First-principles data

At the DFT-r2SCAN level, YRhAu2 (space group I4/mmm) shows a shear modulus of 52.0 GPa, a modulus of elasticity of 139 GPa, a Poisson's ratio of 0.34, a theoretical density of 13.4 g/cm3, a hydrostatic bulk modulus of 141 GPa and a universal anisotropic index of 0.71. According to DFT-r2SCAN, TiNbPd2 (space group P4/mmm) has a shear modulus of 68.0 GPa, a modulus of elasticity of 182 GPa, a Poisson's ratio of 0.34, a theoretical density of 9.32 g/cm3, a hydrostatic bulk modulus of 186 GPa and a universal anisotropic index of 2.0. According to DFT-r2SCAN, Au2O2(SO4) (space group Pc) has a shear modulus of 25.8 GPa, a modulus of elasticity of 65.2 GPa, a Poisson's ratio of 0.27, a theoretical density of 7.15 g/cm3, a hydrostatic bulk modulus of 37.6 GPa and a universal anisotropic index of 3.5. According to DFT-r2SCAN, NiZnP (space group F-43m) has a shear modulus of 25.8 GPa, a modulus of elasticity of 72.9 GPa, a Poisson's ratio of 0.42, a theoretical density of 6.39 g/cm3, a hydrostatic bulk modulus of 144 GPa and a universal anisotropic index of 0.10. According to DFT-r2SCAN, PdSnS (space group Pca21) has a shear modulus of 50.5 GPa, a modulus of elasticity of 131 GPa, a Poisson's ratio of 0.29, a theoretical density of 7.26 g/cm3, a hydrostatic bulk modulus of 104 GPa and a universal anisotropic index of 0.29. According to r2SCAN+U, Ni3O4 (space group Cmmm) has a shear modulus of 88.6 GPa, a modulus of elasticity of 225 GPa, a Poisson's ratio of 0.27, a theoretical density of 5.75 g/cm3, a hydrostatic bulk modulus of 163 GPa and a universal anisotropic index of 0.20. According to r2SCAN+U, vanadium oxydifluoride (VOF2) (space group P1) has a shear modulus of 45.9 GPa, a modulus of elasticity of 91.3 GPa, a Poisson's ratio of 0.00, a theoretical density of 3.49 g/cm3, a hydrostatic bulk modulus of 23.7 GPa and a universal anisotropic index of 2.5. When VOF2 (phase not stated) is measured, the density is 3.396 g/cm³ (293 K, pycnometry). According to r2SCAN+rVV10, Ba2CeCu2Te5 (space group C2/m) has a shear modulus of 19.5 GPa, a modulus of elasticity of 50.2 GPa, a Poisson's ratio of 0.29, a theoretical density of 6.26 g/cm3, a hydrostatic bulk modulus of 39.3 GPa and a universal anisotropic index of 0.78.